DFT results

| crystal | space group | case | method | remark | result |
|---|---|---|---|---|---|
| NiCo2SrF8 | P2/m | - | MACE-MPA-0 (machine-learned potential) | not the ground state; doubtful | lowest zone-center optical phonon frequency (negative if imaginary) 55.91 cm-1 |
| orthorhombic perovskite strontium zirconate | Pnma | +2% biaxial strain in the (100) plane | PBE0 | - | calculated energy band gap 5.87 eV |